BaRhSn2Ge (I4mm) was studied in r2SCAN, where its zz component of the Sn electric-field-gradient tensor in its principal axis system equals 24.4 ×10²¹ V/m², its EFG asymmetry parameter η at the Sn site equals 0.06, its zz component of the Ge electric-field-gradient tensor in its principal axis system equals -8.03 ×10²¹ V/m², its EFG asymmetry parameter η at the Ge site equals 0.00, its Ge quadrupolar coupling constant CQ (absolute value) equals 38.0 MHz and its highest pure quadrupole resonance frequency of germanium equals 6.34 MHz.
Within r2SCAN, Y2Mn4Cu3C3 (C2/c) is found to have a bulk resistivity times mean free path along the axis where the product is largest of 80.2 ×10⁻¹⁶ Ω m².
La7Y (Fm-3m) was studied in r2SCAN, where its formation energy from the elements equals 0.02 eV atom⁻¹.
Within r2SCAN, Zr5Al3 (P63/mcm) is found to have a closest Zr–Zr contact distance of 2.78 Å and a minimum Zr–Al interatomic distance of 2.85 Å.
Within r2SCAN, InZr4S8 (F-43m) is found to have a bulk modulus −V(∂P/∂V) of 50.0 GPa.
Within r2SCAN, GeV4S8 (F-43m) is found to have a Ge 4s PDOS per atom integrated over occupied states of 1.3, an occupied Ge 4s band centre relative to the VBM of -10.72 eV, a Ge 4p PDOS per atom integrated over occupied states of 2.1, a V 3d PDOS per atom integrated over occupied states of 3.8, an occupied V 3d band centre relative to the VBM of -2.03 eV and a S 3p PDOS per atom integrated over occupied states of 4.6.
Zr6SiTe2 (P-62m) was studied in r2SCAN, where its reflectance dip wavelength equals 430 nm and its reflectance at the local minimum of the reflection spectrum equals 40 %.
Within r2SCAN+rVV10, K2CaThTe4 (P2/m) is found to have a calculated minimum direct energy gap of 1.67 eV and a calculated energy gap including spin-orbit interaction of 1.45 eV.